DFT results

Formula; Space group; Case; Functional; Remark; Result
wurtzite gallium nitride; -; pair made of a Cd-for-Ga substitution and a Zn-for-Ga substitution (Cd_Ga–Zn_Ga), total magnetization (μB): 2 for q = 0, 1 for q = -1; DD-r2SCAN; such values missed their lab check; "vertical photoluminescence energy for electron capture at charge 0 2.63 eV; vertical valence-band-to-defect transition energy, initial charge 0 1.07 eV"
4H-silicon carbide; P6_3mc; Re-for-Si substitution (Re_Si), 4H polytype, charge +1, spin 1, on the quasi-cubic site of Si, about C3v symmetry, nucleus: C with 3 Si at 1.90 to 1.91 Å and 1 Re at 1.99 Å, 1.99 Å from the atom with the most spin; DD-PBE0 on HSE06 geometries; -; "A_iso(¹³C) -13.1 MHz; anisotropic ¹³C HFC A_aniso (A∥ = A_iso + 2A_aniso) -0.94 MHz; spin density integrated over the atom's Voronoi cell 0.056 electrons"
reaction Cu(hfac)(cod)(g) + 1/2 SiH(CH3)3(g) → Cu(s) + 1/2 Si(CH3)3(OC(CF3)(CHC(CF3)(O)))(g) + 1/2 Hhfac(g) + cod(g); -; Hhfac: hexafluoroacetylacetone (enol), cod: 1,5-cyclooctadiene, hfac: hexafluoroacetylacetonate; rev-vdW-DF2; this method missed its lab check, putting depositions too far uphill; "ZPE-uncorrected reaction energy (electronic energies only) -0.28 eV; reaction free energy ΔG(T = 200 °C, p_i = 1 bar for each gas) -0.74 eV; reaction free energy ΔG(T = 300 °C, p_i = 1 bar for each gas) -0.84 eV; reaction free energy ΔG(T = 400 °C, p_i = 1 bar for each gas) -0.93 eV"
near-interfacial H_i defect in an a-ZrO2/a-Al2O3 stack; -; 1.4 Å from interface 2 in a-Al2O3, bonded to 1 O for q = +1 and to 1 Zr for q = -1, E_F at the VBM of a-ZrO2, relative to H2 molecules; HISS; "one site in one model; not checked against measurements"; defect formation energy E_f for q = -1 5.21 eV
amorphous In-Ga-Zn oxide (In:Ga:Zn = 3:1:2); -; "Zn atom (bonded to 4 O; to 5 O without the defect; 2.07 Å from the defect) at an O vacancy holding one H (charge -1; as H on metal; the missing O was bonded to 1 In and 3 Zn; nearest metals Zn at 1.7 Å, Zn at 1.9 Å, In at 2.0 Å, Zn at 2.1 Å and Zn at 3.3 Å)"; HSE06 on r2SCAN geometries; "such values missed their lab check; a learned potential made the glass; it may ionize in a larger cell; metals trap two of the electrons, and in HSE06 such forms are almost never as stable as charge +1"; C_Q(⁶⁷Zn) -16.1 MHz
SiHF3 on Rh(100); -; -; rev-vdW-DF2; some starts fell apart, so it may be short-lived; "adsorbate F–Si bond length 1.59 Å; adsorbate Si–H bond length 1.47 Å"
β-Si3N4(0001) with 6.0 NH2 and 6.0 NH per nm²; -; gain peak (mostly the Mo-N stretch of N bonded to Mo and Si) in the infrared difference spectrum (after less before, reacting groups only, field normal to the surface, 20 cm-1 line width) of the step N-H* + MoF6 → N-MoF5* + HF, 1.5 nm² cell; r2SCAN+rVV10; "such values missed their lab check in r2SCAN+rVV10; other bonds also changed, which the equation doesn't show; the product may have lower forms"; vibrational frequency in the harmonic approximation 1107 1/cm
a-GaZnO (Ga:Zn = 1:2); -; "Zn atom (bonded to 4 O; 3.62 Å from the defect) at an O vacancy (charge +2; the missing O was bonded to 3 Zn; nearest metals Zn at 2.1 Å, Zn at 2.7 Å, Zn at 2.7 Å, Ga at 3.2 Å and Zn at 3.3 Å)"; LAK on r2SCAN geometries; "such values missed their lab check; a learned potential made the glass; includes a lasting rearrangement of the glass"; C_Q(⁶⁷Zn) 25.7 MHz
free-standing (211) slab of antipolar orthorhombic (Pbca) HfO2 with 5 cation layers; -; HF adsorbed on both surfaces at 3 per 89 Å² each, indexed to lattice parameters 10.0, 5.2 and 5.0 Å; r2SCAN+rVV10; not checked against measurements; "in-plane surface stress τ in the direction of the 7.25 Å cell vector (positive in tension) 2.22 N/m; τ_⊥ (surface stress normal to the 7.25 Å cell edge, tension positive) 2.44 N/m; magnitude of the surface shear stress along the 7.25 Å cell edge 0.38 N/m"
F-terminated m-HfO2(-111) (18.3 F nm⁻²); -; "reaction Hf* + 4 F* + Ga(NMe2)3(g) → Hf vacancy + HfF3(NMe2)(g) + GaF(NMe2)2(g) at a top Hf atom (originally bonded to 6 F; already out on the surface, 6.3 Å from its lattice site), 1.31 nm² cell of a rebuilt version of the surface"; r2SCAN+rVV10; "this method missed its lab check on which materials etch; the surface has many rebuilt forms, and lower ones may exist; the surface is metastable, as it has a lower form"; overall reaction energy per removed atom 2.96 eV
polar orthorhombic (Pca21) ZrO2 with Nd on 6.25% of the cation sites and compensating vacancies on 1.56% of the O sites; -; (001) film at -2% biaxial strain, one quasi-random Zr30Nd2O63 cell, lowest unconstrained path found for polarization reversal in 32 formula units; HSE06 on r2SCAN+rVV10 geometries; 4f levels left out; theoretical VBM–CBM gap (at the transition state) 5.10 eV
amorphous In-Zn oxide (In:Zn = 1:5); -; defect-free; HSE06 on r2SCAN geometries; "such values missed their lab check, which had only other elements; a learned potential made the glass"; "¹¹⁵In C_Q magnitude averaged over sites and over 6 quenched models 193 MHz; average magnitude of the ¹¹⁵In quadrupole coupling constant C_Q, lowest of 6 melt-quenched structures 150 MHz; highest per-sample mean magnitude of the ¹¹⁵In nuclear quadrupole coupling constant C_Q across 6 quenched samples 222 MHz; 1σ scatter of the mean quadrupole coupling constant magnitude C_Q of ¹¹⁵In over 6 quenched samples 25 MHz"